Computed values

HfIn$_{2}$F$_{8}$ (C2/m) was studied in GW (G0W0 from r2SCAN), where its calculated smallest direct gap equals 6.363 eV.
Within HSE06+D3, Zn$_{3}$SiO$_{2}$F$_{6}$ (P-3m1) is found to have a calculated smallest direct gap of 5.278 eV.
Cs2PdHgBr6 (I4/mmm) was studied in LAK, where its calculated smallest direct gap equals 1.244 eV.
Within HISS, C17Fe5NiO16 (P-1) is found to have a calculated smallest direct gap of 2.742 eV.